PBEsol ΔSCF on r2SCAN+rVV10 geometries gives a surface Ru atom (bonded to 9 Ru, and to 2 C of the adsorbate; 0.1 Å above the adsorbate-free surface's top heavy atom; one of 2 alike) beside the adsorbed product of the step Ru(EtCp)2 → Ru(EtCp)* + EtCp* on bare Ru(0001) surface (coverage 0.99 per nm²) (remark: its lab check passed, but had no case like this; the product may have lower forms) a core-level Ru 3d5/2 binding energy (from the Fermi level, calibrated to one measured line) of 279.71 eV and a core-level Ru 3d5/2 binding-energy shift (relative to the substrate's own line) of -0.28 eV. RPBE ΔSCF on r2SCAN+rVV10 geometries predicts that a Ru atom (bonded to 6 C, and to 4 Rh of the surface) of intact adsorbed RuCp2 on bare Rh(111) (coverage 1.01 per nm²) (remark: its lab check passed, but had no case like this; partly dissociated, with a bond stretched by over 18%; its calibration, in a metal, may not carry over; at best metastable, as a reacted form is lower; less sure for a transition metal in a compound) has a core-level Ru 3d5/2 binding energy (from the Fermi level, calibrated to one measured line) of 279.75 eV. PBEsol ΔSCF on r2SCAN+rVV10 geometries predicts that a Ru atom (in CHO2Ru; bonded to 2 O, and to 2 O of the surface) of the adsorbed product of the step O-Ru(C5H5)* + HCOOH → O-Ru(O2CH)* + CpH (earlier: RuCp2 binds at O-H and loses Cp as CpH) on hydroxylated α-cristobalite SiO2(101) (single silanols, 4.9 OH/nm²) (coverage 0.61 per nm²) (remark: its lab check passed, but had no case like this; its calibration, in a metal, may not carry over; the product may have lower forms; about the mean of a spin-split line; less sure for a transition metal in a compound) has a core-level Ru 3d5/2 binding energy (from the vacuum level of the adsorbate-free surface, calibrated to one measured line) of 287.26 eV. r2SCAN ΔSCF on r2SCAN+rVV10 geometries gives a Ru atom (in O2Ru; bonded to 2 O, and to 2 Ti of the surface) of reacted RuO4 (split into ORu (on Ti) and 3 × O (on Ti)) on bare Ti(0001) surface (coverage 0.84 per nm²) (remark: its lab check passed, but had no case like this; its calibration, in a metal, may not carry over; other products may be lower; less sure for a transition metal in a compound) a core-level Ru 3d5/2 binding energy (from the Fermi level, calibrated to one measured line) of 279.03 eV. PBEsol ΔSCF on r2SCAN+rVV10 geometries gives a surface Ru atom (bonded to H, 6 Al and 4 Ru, and to C of the adsorbate; 0.1 Å above the adsorbate-free surface's top heavy atom) beside intact adsorbed CoCp2 on bare RuAl(110) (coverage 1.00 per nm²) (remark: its lab check passed, but had no case like this; partly dissociated, with a bond stretched by over 18%; may be in another magnetic state; its calibration, in a metal, may not carry over; at best metastable, as a reacted form is lower) a core-level Ru 3d5/2 binding energy (from the Fermi level, calibrated to one measured line) of 278.88 eV. HSE06 ΔSCF on r2SCAN+rVV10 geometries gives a Ru atom (bonded to 4 O, and to 2 O of the surface) of intact adsorbed RuO4 on hydroxylated monoclinic (-111) HfO2 with surface densities of 2.3 × 10¹⁴ cm⁻² terminal OH, 2.3 × 10¹⁴ cm⁻² bridging OH and 2.3 × 10¹⁴ cm⁻² H2O (coverage 0.76 per nm²) (remark: its lab check passed, but had no case like this; its calibration, in a metal, may not carry over; a bond of the surface opens; less sure, as electrons probably drifted into a level that the hole pulls down; functionals disagree widely; less sure for a transition metal in a compound) a core-level Ru 3d5/2 binding energy (from the vacuum level of the adsorbate-free surface, calibrated to one measured line) of 293.01 eV.